DFT results

NbPt<sub>2</sub>Pd<sub>6</sub> (No. 12); PET-OMAD-S (machine-learned potential); wavenumber of the lowest-lying optical phonon at the Brillouin zone centre (negative if imaginary): 106.1 cm⁻¹
Ba<sub>4</sub>Zn<sub>3</sub> (No. 166), neutral Ba-site vacancy (V<sub>Ba</sub>) (7-fold site), supercell of 28 atoms; DFT-r2SCAN; average outward relaxation of the first-neighbor shell around the defect: 0.213 Å; largest displacement of a host atom: 0.432 Å
Ba<sub>3</sub>YSb<sub>2</sub>O<sub>9</sub> (No. 164), neutral Ba-site vacancy (V<sub>Ba</sub>) (site 1 of 2), supercell of 30 atoms; DFT-HSE06; density of states N(E) averaged over approximately E<sub>F</sub> ± 0.4 eV: 0.000 states/eV per atom
(001) NbGaF<sub>6</sub> surface (No. 225), 4.5-Å-thick slab; DFT-PBEsol; mean NN distance: 1.987 Å; z<sub>max</sub> − z<sub>min</sub> of the slab's atomic positions: 3.753 Å; minimum nearest-neighbour distance: 1.877 Å
(11-20) La<sub>2</sub>CoSi surface (No. 160), 6.1-Å-thick slab; DFT-HSE06 (remark: doubtful: it includes the strain energy of another functional's geometry); surface energy per unit area: 0.96 J m-2
(110) TaAu<sub>2</sub>Cu surface (No. 123), 6.2-Å-thick slab; DFT-PBEsol; surface energy per unit area: 1.80 J m-2
Au<sub>2</sub>In<sub>6</sub>Sn (No. 164); DFT-PBEsol; bulk modulus K: 58 GPa
MgCdSi2P4 (I-4), Bi substituting for Cd, 1 in 4; DFT-PBEsol; energy of substitution: 2.10 eV
Ca2Pt2Pd2P3 (I-4m2); BLYP (remark: doubtful: it includes the strain energy of another functional's geometry); formation energy from the elements: -0.91 eV atom⁻¹
Ti<sub>5</sub>Se<sub>4</sub> (No. 87), Y substituting for Ti (Y<sub>Ti</sub>) (12-fold site), sublattice concentration 1/15; DFT-PBEsol; energy of substitution: 1.47 eV
CaIr<sub>2</sub>O<sub>6</sub> (No. 162); MACE-MPA-0 (machine-learned potential); polycrystalline shear modulus in the Voigt-Reuss-Hill approximation: 31.22 GPa; Hill Young's modulus E<sub>H</sub>: 83.91 GPa; C<sub>11</sub>: 167.1 GPa; C<sub>12</sub>: 97.86 GPa; C<sub>13</sub>: 59.77 GPa; C<sub>33</sub>: 94.29 GPa
ThCdNAs (No. 166), P substituting for N (P<sub>N</sub>), sublattice concentration 1/8; PET-OMat-S+D3(BJ) (machine-learned potential); energy of substitution: 2.21 eV